TaNbC2 in P-3m1 was studied in SevenNet-0 (machine-learned potential), where its E_f equals -0.48 eV/atom.

TaNb₂Ru₉ in Cmmm (under biaxial strain of -0.8% in the (100) plane) was studied in PBEsol, where its mean atomic volume equals 14.1 Å3/atom.

TiZrO₄ in Pmmn was studied in PBE, where its E_f equals -3.12 eV/atom. Measurements on TiZrO4 (Pbcn) find a formation enthalpy of -2024.1 kJ/mol (298 K).

Within HSE06@PBE, Na₂TaNbO₆ in P4/mmm (under biaxial strain of -2% in the (001) plane) is found to have a calculated min. direct gap of 3.922 eV.